Calculated properties

P substituting for Te (next to 2 Cd, 1 Mg and 1 Zn) in Mg2CdZnTe4 (Cm) (1 in 16) was studied in LAK, where its computed largest gap near EF equals 2.118 eV and its computed highest occupied to lowest unoccupied eigenvalue gap equals 0.000 eV. Within DFT (r2SCAN), Hf2PdNiSi4 (Pm) is found to have a unit cell dimension a of 6.024 Å, a unit cell dimension b of 3.023 Å and a lattice constant c of 6.823 Å. Within MACE-MPA-0 (machine-learned potential), Al3PAs2 (C2) is found to have a formation energy per atom of -0.53 eV per atom. The (101) surface of Sc5IrPt4 (P4/mmm) (12.8 Å thick) was studied in BEEF-vdW (remark: doubtful: it includes the strain energy of another functional's geometry), where its surface energy σ equals 1.79 J/m2. A (001) slab of IrBiO4 (with a thickness of about 7 Å, orientation given in the ordered crystal's own axes) was studied in DFT (PBEsol), where its work function Φ equals 5.22 eV. Within hybrid DFT (HSE06), Sn substituting for Sb in Zr6BiSb (Pm-3) (1 in 8) (remark: doubtful: the cells may differ in a second way, such as a distortion that only some of them made, so their differences needn't come from the stated change) is found to have an electronic density of states near the Fermi level (within about 0.4 eV) of 0.950 states/eV per atom. Within r2SCAN+rVV10, NiCu3 (P4/mmm) is found to have a formation energy per atom of 0.03 eV per atom. Cd on the Zn site (Cd(Zn)) in SrAu2Zn2 (I4/mmm) (10% Cd doping) was studied in DFT (LDA), where its electronic density of states near the Fermi level (within about 0.4 eV) equals 0.402 states/eV per atom. Within DFT (PBEsol), the (100) surface of ZrTiZnGa (I-4m2) (8.3 Å thick) is found to have a work function Φ of 3.97 eV. Within HSEsol, Pt on the Ta site (Pt(Ta)) in wolframite InTaO4 (P2/c) (1 out of 4) is found to have a computed largest gap near EF of 2.395 eV, a computed highest occupied to lowest unoccupied eigenvalue gap of 1.284 eV, a net spin magnetic moment per cell of 1 μB and a maximum site-projected spin moment of 0.352 μB. As on the S site (As(S)) (next to 2 Ac, 3 Na and 1 Y) in Na2AcYS4 (P2/m) (1 out of 16) was studied in hybrid DFT (HSE06) (remark: doubtful: differences from other cells or methods may come from unequal k-meshes, smearings or other settings), where its maximum site-projected spin moment equals 0.350 μB. P substituting for Se (6-fold site) in Y4Se3O2 (C2/m) (1 in 9) was studied in PET-OMat-S (machine-learned potential), where its ΔE_sub equals -0.10 eV. The (010) surface of CsSnF3 (Pnma) (6.8 Å thick) was studied in DFT (LDA), where its IP equals 4.74 eV. The (10-10) surface of Ca6NiAs2 (P-62m) (20.4 Å thick) was studied in DFT (PBEsol), where its electronic density of states near the Fermi level (within about 0.2 eV) equals 0.547 states/eV per atom. The (11-20) surface of Na2LiCoH6 (P-3m1) (10.0 Å thick) was studied in hybrid DFT (HSE06), where its computed minimum direct energy gap equals 3.795 eV. Within DFT (LDA), the (110) surface of TiMnRh2 (P4/mmm) (8.7 Å thick) is found to have a work function Φ of 4.85 eV.